Calculated properties

interstitial oxygen in amorphous gallium zinc oxide (Ga:Zn = 5:1), at a site where it rests at charge 0 as a peroxide ion, with O bonded to Zn at 2.05 Å, Ga at 2.11 Å, Ga at 2.34 Å, and O bonded to Ga at 1.83 Å | HSE06 (relaxed in HSE06) (remark: a learned potential made the glass; not checked against measurements, and a related check on crystals missed; one site in one model) | U_eff -0.53 eV
V_O defect in the vicinity of the polar-face 4H-SiC/nitrided SiO2 interface, depth 3.9 Å in a-SiO2 from interface 1, Si-face 4H-SiC(0001)/nitrided SiO2, site bound to 2 Si | HISS (remark: one site in one model; the same calculation in HSE06 missed its lab check) | disproportionation energy U_eff for 2 D^q → D^(q+1) + D^(q−1), q = 0 3.39 eV